{"formula": "Al₆P₅As", "sg": "R3", "xc": "DFT (PBE)", "ΔE_f [eV atom⁻¹]": -0.60}
{"formula": "(110)-oriented Ge₂N₂O surface", "sg": "Imm2", "case": "11.8 Å film", "xc": "PBE+D3(BJ)", "ionization potential (IP) [eV]": 6.82}
{"formula": "zinc tin antimonide (ZnSnSb₂)", "sg": "R3m", "case": "(112̄0)-oriented surface, 4.4 Å film", "xc": "DFT (PBEsol)", "conduction band minimum below the vacuum level [eV]": 4.33}
{"formula": "ordered WS₁.₅Se₀.₅", "sg": "P3m1", "case": "neutral Va_S center (site 2 of 3), 24-atom cell", "xc": "rev-vdW-DF2", "calculated width of the largest electronic gap close to E_F [eV]": 0.597, "calculated energy of the lowest unoccupied state relative to the highest occupied state [eV]": 0.597}
{"formula": "(001)-oriented MnFe₂Ni₃ surface", "sg": "P2/m", "case": "12.2 Å film", "xc": "DFT (PBEsol)", "average nearest-neighbor distance [Å]": 2.436, "vertical distance between the film's topmost and bottommost nuclei [Å]": 10.28, "shortest interatomic distance d_min [Å]": 2.420}
{"formula": "HfO2", "sg": "P42/nmc", "case": "neutral Li interstitial, 24-atom cell", "xc": "DFT (PBEsol)", "largest displacement of a host atom [Å]": 0.223}
{"formula": "ordered W₀.₅Mo₀.₅O₃", "sg": "Pmc2₁", "case": "nanosheet, 2 layers", "xc": "DFT (PBE)", "remark": "doubtful", "ionization potential (IP) [eV]": 8.83}
{"formula": "Ti₃GeO₈", "sg": "P3m1", "xc": "rigid-ion Morse (force field)", "atomic volume [A^3/atom]": 22.6}
{"formula": "(010)-oriented Ge₂ScSbTe₅ surface", "sg": "Cm", "case": "5.9 Å film", "xc": "r2SCAN meta-GGA", "calculated band gap E_g [eV]": 1.08}
{"formula": "Li6Cl4IBr", "sg": "Cmmm", "xc": "PBEsol+D3(BJ)", "incompressibility [GPa]": 34}
{"formula": "Hf₂ZrS₆", "sg": "P3̄m1", "case": "neutral S_Zr center, 36-atom cell, from the pure elements", "xc": "PBE+D3(BJ)", "formation energy E_f [eV]": 6.22}
{"formula": "Mn₉Ag₂IrN₃", "sg": "P3̄m1", "xc": "DFT (PBE)", "atomic volume [A^3/atom]": 12.5}
{"formula": "(112̄0)-oriented Si₃C surface", "sg": "R3m", "case": "13.2 Å film", "xc": "DFT (PBEsol)", "average nearest-neighbor distance [Å]": 1.996, "vertical distance between the film's topmost and bottommost nuclei [Å]": 13.15, "shortest interatomic distance d_min [Å]": 1.813}
{"formula": "(112̄0)-oriented Ga₂AlAs₂Sb surface", "sg": "P3m1", "case": "6.3 Å film", "xc": "optB88-vdW", "conduction band minimum below the vacuum level [eV]": 4.65}
{"formula": "Ir₃Pt", "sg": "Cmmm", "case": "Au_Pt center, 1 in 8", "xc": "DFT (PBE)", "density of electronic states g(E) within roughly 0.4 eV on either side of the Fermi level [states/eV per atom]": 1.237}
{"formula": "β-PbO", "sg": "Pbcm", "case": "sheet, 2 layers", "xc": "PBE+D3(BJ)", "ionization potential (IP) [eV]": 4.69}
{"formula": "(100)-oriented LaFePtSi₂ surface", "sg": "I4̄m2", "case": "6.1 Å film", "xc": "DFT (PBE)", "remark": "doubtful", "workfunction [eV]": 3.89}
{"formula": "GeSi2N4", "sg": "Pm", "case": "B substituting for Ge (site 1 of 2), 1 in 4", "xc": "DFT (PBEsol)", "energy of substitution [eV]": 0.21}
{"formula": "CdZnSnO4", "sg": "Pmma", "xc": "DFT (PBEsol)", "atomic volume [A^3/atom]": 13.0}
{"formula": "(112̄0)-oriented AgAl surface", "sg": "R3̄m", "case": "10.4 Å film", "xc": "DFT (PBE)", "E_surf [J m⁻²]": 0.82}
{"formula": "lead (Pb)", "case": "(0001) slab, about 12 Å thick, with Na for the outermost Pb", "xc": "DFT (PBEsol)", "calculated band gap E_g [eV]": 0.00}
{"formula": "ordered Ga₀.₅Al₀.₅N", "sg": "Pmn2₁", "case": "Ge_Ga center, 1 in 8", "xc": "DFT (PBEsol)", "a-axis lattice constant [Å]": 3.155, "lattice parameter b [Å]": 5.457, "c [Å]": 5.126, "avg. dopant–NN distance (4 neighbors) [Å]": 1.914, "volume change per atom [%]": 1.140}
{"formula": "zirconium triselenide (ZrSe₃)", "sg": "P2₁/m", "case": "nanosheet, 1 layer", "xc": "DFT-LDA", "conduction band minimum below the vacuum level [eV]": 4.99}
{"formula": "ordered SnS₀.₅Se₀.₅", "sg": "P2₁/m", "xc": "HSE06@PBE", "calculated direct band gap [eV]": 1.173}
{"formula": "(100)-oriented ordered Sc₀.₇₅Al₀.₂₅N surface", "sg": "I4/mmm", "case": "4.4 Å film", "xc": "DFT (PBEsol)", "ionization potential (IP) [eV]": 3.51}
{"formula": "Y2ScInN4", "sg": "P4mm", "case": "(110) surface, 4.7 Å film", "xc": "PET-OMat-S (machine-learned potential)", "E_surf [J m⁻²]": 0.82}
{"formula": "Li₂ClF", "sg": "P4/mmm", "xc": "DFT (PBE)", "a-axis lattice constant [Å]": 3.374, "c [Å]": 4.640, "mass density [g/cm³]": 2.149, "average nearest-neighbor distance [Å]": 2.320, "shortest interatomic distance d_min [Å]": 2.320}
{"formula": "Pt3Se4Te2", "sg": "C2/m", "case": "(100) surface, 10.1 Å film", "xc": "DFT (PBE)", "average nearest-neighbor distance [Å]": 2.527, "vertical distance between the film's topmost and bottommost nuclei [Å]": 8.957, "shortest interatomic distance d_min [Å]": 2.429}
{"formula": "(010)-oriented α-Bi₂Pd surface", "case": "4.3 Å film", "xc": "PW91", "workfunction [eV]": 3.89}
{"formula": "(101̄0)-oriented Sc₂In surface", "sg": "P6₃/mmc", "case": "17.3 Å film", "xc": "DFT (PBEsol)", "density of electronic states g(E) within roughly 0.2 eV on either side of the Fermi level [states/eV per atom]": 1.129}
{"formula": "LiCaIrH6", "sg": "F-43m", "case": "Cd substituting for Li, 1 in 4", "xc": "DFT (PBE)", "a-axis lattice constant [Å]": 7.050, "avg. dopant–NN distance (12 neighbors) [Å]": 2.623, "volume change per atom [%]": 0.966}
{"formula": "Bi₄SeS₄Te", "sg": "Cm", "xc": "PBE+D3(BJ)", "directional harmonic mean hole mass ⟨1/m_h*⟩⁻¹ [m₀]": 0.233, "excess enthalpy over a mechanical mixture of C2/m Bi₄Se₅Te and C2/m Bi₄S₅Te [meV per atom]": 3.578}